DFT results

## amorphous In-Ga-Zn-O (In:Ga:Zn = 5:1:6), In atom (bonded to 6 O; 3.98 Å from the defect) at an O vacancy (charge 0; the missing O was bonded to 4 Zn; nearest metals Zn at 1.6 Å, Zn at 1.6 Å, Zn at 1.7 Å, Zn at 2.1 Å and Ga at 3.5 Å)
r²SCAN results
remark: not checked against measurements; a learned potential made the glass; with the core hole its sign may differ
initial-state In 1s binding energy relative to the average for indium in the defect-free film: -0.47 eV
change in the atom's initial-state In 1s binding energy on introducing the defect: 0.10 eV

## freestanding (001)-oriented monoclinic HfO₂ (P21/c) thin film with a thickness of 6 cation layers, (2×1) slab cell, clean, 1 Al-for-Hf and 1 F-for-O substitutions per 53 Å² surface unit cell, dopants in the subsurface cation layer (second from the surface)
r2SCAN+rVV10 results
remark: not checked against measurements
mean doping-induced bond-vector change in cation layer 1 from the dopant-side face: 0.12 Å
mean doping-induced bond-vector change in cation layer 2 from the dopant-side face: 0.23 Å
mean doping-induced bond-vector change in cation layer 3 from the dopant-side face: 0.04 Å
mean doping-induced bond-vector change in cation layer 4 from the dopant-side face: 0.01 Å
mean doping-induced bond-vector change in cation layer 5 from the dopant-side face: 0.01 Å
mean doping-induced bond-vector change in cation layer 6 from the dopant-side face: 0.00 Å

## zircon (ZrSiO₄), phosphorus–yttrium defect pair (PSi–YZr), charge +1, spin 1/2, about Cs symmetry, nucleus: Si with 4 O at 1.59 to 1.69 Å, 1.69 Å from the atom with the most spin
PBEsol on HSE06 geometries results
remark: the isotropic part lacks core polarization
²⁹Si isotropic hyperfine coupling constant: 16.5 MHz
axial spin-dipolar term b of the ²⁹Si A-tensor (A∥ = a_iso + 2b): 0.36 MHz

## diamond cubic Si, gallium–platinum defect pair (GaSi–PtSi), charge 0, spin 1/2, about Cs symmetry, nucleus: Si with 4 Si at 2.35 to 2.36 Å, 5.88 Å from the atom with the most spin, mean of 2 alike
r2SCAN on HSE06 geometries results
local spin population from Voronoi analysis: 0.029 electrons

## cubic GaAs, carbon–vacancy defect pair (CAs–VAs), charge 0, C1 symmetry, local vibrational mode: the highest of 3, mainly a stretch of Ga-C
HSE06 at r2SCAN's lattice results
ω_harm (64-site cell, 1 k-point): 638 cm-1

## amorphous In-Ga-Zn-O (In:Ga:Zn = 1:1:4), O atom (bonded to 2 Ga and 1 Zn; 3.15 Å from the defect) at interstitial H (charge -1; as a hydroxyl; nearest metals Zn at 2.3 Å, Zn at 2.7 Å, Zn at 2.7 Å, Ga at 2.8 Å and In at 2.8 Å)
HSE06 on r2SCAN geometries results
remark: such values missed their lab check; a learned potential made the glass; metals trap two of the electrons, and in HSE06 such forms are almost never as stable as charge +1; includes a lasting rearrangement of the glass
NQCC C_Q for ¹⁷O: 4.61 MHz

## O vacancy near the amorphous La₂O₃/amorphous SiO₂ interface, mixed La/Si coordination (2 La, 1 Si), 0.1 Å inside a-SiO₂ from interface 2
HSE06 results
remark: one site in one model
M_tot (spin) for charge state +2: 0.00 μ_B
shortest La-La distance across the vacancy in charge state +2: 3.89 Å

## TiSi₂ (space group P6₂22), C40, tension ∥ [21̄1̄0], all other σ_ij = 0
r²SCAN results
relative change in volume ΔV/V_0 under 1% tensile strain: 0.8 %
relative change in volume ΔV/V_0 under 2.5% tensile strain: 2.0 %
relative change in volume ΔV/V_0 under 5% tensile strain: 4.0 %
relative change in volume ΔV/V_0 under 7.5% tensile strain: 6.1 %
relative change in volume ΔV/V_0 under 10% tensile strain: 8.1 %
relative change in volume ΔV/V_0 under 12.5% tensile strain: 10.1 %

## S-for-anion substituted Pca21 ZrO₂, 3.12% of the anion sites, uniform P → −P switching, O through the cation planes via Pbcm, unstressed Zr₃₂O₆₂S₂ cell
LDA results
remark: the same calculation in r2SCAN+rVV10 missed its lab check; real films switch at far lower fields
intrinsic coercive field for forward switching, from the steepest slope of the energy path: 11.4 MV/cm
E_c,int from the path's maximum slope, backward direction: 11.4 MV/cm

## amorphous InGaZnO4, reaction In-O + NH3 → In-NH2 + H-O of one molecule with one In-O bond, at one 2.19 Å bond picked as typical, with the attacked In bonded to 6 O, and the leaving O to 4 In at angles of 108°, 112° and 139° to the bond
r2SCAN+rVV10 results
remark: a learned potential made the glass; the attacked bond doesn't fully break
ZPE correction to the TS energy (relative to the gas-phase molecule and the empty glass): 0.02 eV

## low quartz (SiO₂), arsenic–carbon defect pair (AsSi–CO), total magnetic moment 0 μB for q = +1 and 1 μB for q = 0
DD-r2SCAN results
remark: it has rearranged away from the named sites; the same atoms are lower as another defect; such values missed their lab check
vertical optical emission energy, conduction band to defect, charge +1 before capture: 4.55 eV
vertical electron photoionization energy of the defect in charge state 0: 7.62 eV
vertical optical emission energy, defect to valence band, charge 0 before capture: 2.96 eV
E_abs for hole photoemission to the valence band from q = +1 (vertical): 6.03 eV

## Sr-Ge co-doped wurtzite GaN with 16.7% Sr and 16.7% Ge on the cation sites, no applied stress, one quasirandom Ga₃₂Sr₈Ge₈N₄₈ supercell, single-domain homogeneous reversal by way of the h-BN-type structure
LDA results
remark: the same calculation in r2SCAN+rVV10 missed its lab check; real films switch at far lower fields
intrinsic coercive field for forward switching, from the steepest slope of the energy path: 46.9 MV/cm
E_c,int from the path's maximum slope, backward direction: 46.8 MV/cm

## the reaction MoOCl3* + B* → MoOCl2* + BCl* on Mo(110) precovered with 23.2 B per nm², 1.12 nm² cell
harmonic transition-state theory on r2SCAN+rVV10//rev-vdW-DF2 results
remark: the same calculation in rev-vdW-DF2 missed its lab check on clean surfaces' barriers; may be too fast, as any rise to the separated fragments isn't counted
log₁₀(k_1/s⁻¹), forward step, per site with θ = 1 for each adsorbed reactant, T = 200 °C: 1.4
log₁₀(k_1/s⁻¹), forward step, per site with θ = 1 for each adsorbed reactant, T = 300 °C: 3.5
log₁₀(k_1/s⁻¹), forward step, per site with θ = 1 for each adsorbed reactant, T = 400 °C: 5.0

## RhAl (space group Pm3̄m), vacancy-mediated migration of osmium, from substitutional Os on the Al sublattice plus an Al vacancy, the most stable pair having Os on an Rh site
r²SCAN results
remark: not checked against measurements; an upper bound; activation energies built on it missed their lab check
migration barrier in all three dimensions: 2.45 eV
highest transition-state energy among the impurity hops, referenced to the ground-state impurity–vacancy complex: 2.35 eV

## Zn₂SnO₄ (P₄₁₂₂), with 25% of Sn replaced by W (3.1 × 10^21 cm^-3), periodic neutral impurities, r2SCAN lattice of the undoped host, spin-orbit coupling neglected
r²SCAN results
remark: not checked against measurements; dopant states pin the Fermi level, so the carrier count is an estimate
shift ΔE of the lowest CBM-derived majority-spin level upon doping: 0.145 eV
spectral weight of the lowest sublevel of the split conduction band edge (majority spin): 75 %
shift of the second-lowest majority-spin component of the split CBM relative to the undoped CBM: 0.444 eV
spectral weight of the second-lowest level into which the conduction band edge splits, majority spin: 18 %

## fluorinated monoclinic HfO₂(1̄11) surface with 18.3 F atoms per nm², one impact of a neutral 50 eV Ar atom, θ = 0°, impact point 0.1 Å from the uppermost Hf atom, impact parameter 0.54 Å to an F at +1.8 Å and 0.10 Å to an Hf at 0 Å relative to the top, T_s = 0 K
r2SCAN molecular dynamics results
remark: one trajectory, not a mean
maximum depth d_max of Ar below the topmost host atom (negative above it): -1.54 Å
r_min(projectile–F) over the trajectory: 1.37 Å
r_min(projectile–Hf) over the trajectory: 1.89 Å
r_min(projectile–O) over the trajectory: 1.98 Å

## clean InSb(110), neutral Bi atom on Sb's site, 1.80 nm² cell
HSE06-D3(BJ)//r2SCAN+rVV10 results
remark: r2SCAN+rVV10 missed its lab check
segregation energy from the sixth atomic layer to the top atomic layer, negative if favourable: -0.27 eV
E_seg(6→2), negative = favourable: -0.01 eV
E_seg (layer 6 → layer 3), negative if favorable: -0.02 eV
segregation energy from the sixth to the fourth atomic layer, negative if favourable: 0.00 eV

## zinc-blende InP (space group F-43m), In on P's site, net spin 1 μB at charge -1 and 0 μB at charge -2
HISS results
remark: from an extrapolated curve; such barriers missed their lab check, and real ones can be far lower
classical barrier for hole capture at charge state -2 (configuration-coordinate diagram): 1.98 eV

## hexagonal La₂O₃, hafnium–vacancy defect pair (HfLa–VLa), charge -3, spin 1/2, about C1 symmetry, nucleus: La with 7 O at 2.39 to 2.74 Å, 3.88 Å from the atom with the most spin
r2SCAN on HSE06 geometries results
remark: not fully relaxed; probably depends on the cell's size
local spin population from Voronoi analysis: 0.102 electrons

## Sb substituting for Si at the coincidence interface of Si-terminated CoSi2(111) with Ti(0001), substituting for Si 0.2 Å from the interface plane, one solute atom per 0.86 nm², matched at 7:12 surface cells, rotated by 10.9°, Ti strained by -2.2% and -2.2%
r²SCAN results
remark: not checked against measurements; an idealized interface, with no sites tried inside the Ti; the partner has distorted; the host has moments that may be an artifact; the interface was relaxed in a higher electronic state
solute segregation energy, referenced to a substitutional site in bulk CoSi₂ (negative values favour segregation): -0.55 eV

## BP:Be (F-43m, [Be] = 1.3×10²¹ cm⁻³, 3.12% of the B sublattice), periodic neutral impurities, r2SCAN lattice of the undoped host, spin-orbit coupling neglected
r²SCAN results
remark: not checked against measurements
depth of the Fermi level below the VBM: 0.340 eV
E_C − E_F: 1.682 eV

## SiCl₄* on Si-terminated IrSi(011) (b < a < c) at a preadsorbed Ir coverage of 19.1 nm⁻², slab area 1.57 × 10⁻¹⁴ cm² per cell
RPBE//rev-vdW-DF2 results
remark: the same calculation in rev-vdW-DF2 missed its lab check on clean surfaces; the surface itself rearranges; it binds differently on the clean surface
ΔΔE_ads vs. clean surface (positive = weaker binding): 0.00 eV

## CH₄(a) → CH₃(a) + H(a) on Si-terminated NbSi₂(101̄2) predosed to a coverage of 3.9 Cl atoms/nm², slab area 1.53 × 10⁻¹⁴ cm² per cell
r2SCAN+rVV10//rev-vdW-DF2 results
remark: the same calculation in rev-vdW-DF2 missed its lab check on clean surfaces' barriers
forward barrier E_a,fwd, referenced to the adsorbed reactant: 1.51 eV
reverse E_a relative to isolated adsorbed products: 1.69 eV
saddle-point energy with respect to the gaseous reactant: 1.35 eV
transition-state energy relative to that on the clean surface, both referenced to the gas phase: 0.50 eV

## ZnSe (zinc(II) selenide), potassium substituting for zinc
HSE06 results
remark: not checked against measurements
most positive thermodynamically stable charge state: 1 e
lowest stable charge state q: -1 e

## Bi_i in amorphous Mo₂C, relaxed from the largest voids, site-averaged
r²SCAN results
remark: this method missed its lab check; a learned potential made the glass; other atoms move most in some hops; single hops understate the barrier to diffusion
minimum migration energy for one hop: 2.23 eV
E_sol at the TS of the minimum-barrier hop (vs. bulk Bi): 5.64 eV

## Ni(CH₂CHCH₂)₂(a) → Ni(CH₂CHCH₂)(CH₂CCH₂)(a) + H(a) on Si-terminated NiSi₂(111) predosed to a coverage of 15.6 Ni atoms/nm², slab area 1.15 × 10⁻¹⁴ cm² per cell
rev-vdW-DF2 results
remark: this method missed its lab check on clean surfaces' barriers; it binds differently on the clean surface
transition-state energy relative to that on the clean surface, both referenced to the gas phase: -0.07 eV

## Si0.5Ge0.5(100), with OH on each dimer's Si and H on its Ge, on alternate sides of the row, etch step (*GeH)(*Si)2Si(OH) + HF(g) → (*GeH)(*Si)SiF(OH) + *SiH (HF breaking the Si-Si back bond), at a site where one Si atom starts bonded to O at 1.66, Si at 2.35, Si at 2.37, Ge at 2.47 Å, 1.22 nm² cell
rev-vdW-DF2//r2SCAN+rVV10 results
remark: r2SCAN+rVV10 missed its lab check on barriers; one random arrangement of the alloy
E_a from the adsorbed state: 1.59 eV
E_TS − E_separated reactants: 0.96 eV
reverse barrier: 1.87 eV

## near-interface V_O plus H for Al₂O₃ on As-terminated In₀.₅Ga₀.₅As(001), 1.8 Å from the upper As-terminated (001) face of In₀.₅Ga₀.₅As, interface 1, into amorphous Al₂O₃
HSE06 results
remark: one site in one model; not checked against measurements
passivation energy referenced to molecular H₂ (negative = exothermic, E_F at mid-gap of In₀.₅Ga₀.₅As): -0.49 eV

## Ir (space group Fm3̄m), random substitution of iridium by fluorine, N_defects/N_sites = 5.8/100, static ions, directional average
LDA + Kubo-Greenwood on PBEsol geometries results
remark: many defects may have changed form on relaxing
residual resistivity ρ_0: 27.1 uOhm cm
ratio of residual resistivity ρ_0 to defect content: 4.7 μΩ cm per % of sites

## GeSe in non-crystalline form, reaction Ge-Se + CH3OH → Ge-OCH3 + H-Se of one molecule with one Ge-Se bond, at one 2.41 Å bond picked for a low transition state and for a low product, with the attacked Ge bonded to 1 Se and 3 Ge, and the leaving Se to 2 Ge at an angle of 113° to the bond
r2SCAN+rVV10 results
remark: barely checked against measurements; a learned potential made the glass; probably about 0.2 eV too low, to judge by coupled cluster on molecules; the attacked bond doesn't fully break
saddle-point energy (isolated molecule + pristine glass taken as zero): 0.87 eV
activation energy E_a from the lowest-energy pre-reaction state at the bond: 1.64 eV

## Ru(CO)₂* dissociation into Ru(CO)* and CO* on the Al/Ru-terminated RuAl(110) surface
harmonic transition-state theory on r2SCAN+rVV10//rev-vdW-DF2 results
remark: the same calculation in rev-vdW-DF2 missed its lab check on barriers; the slab's lower magnetic state isn't used
200 °C forward rate constant, log10(k/s⁻¹): 8.8
300 °C forward rate constant, log10(k/s⁻¹): 9.6
400 °C forward rate constant, log10(k/s⁻¹): 10.2
base-10 logarithm of the per-site reverse rate constant in s⁻¹ at 300 °C and unit coverages: 12.7

## gaseous W(CH3O)3Cl2
ωB97X-D3(BJ) results
total dipole moment: 1.12 D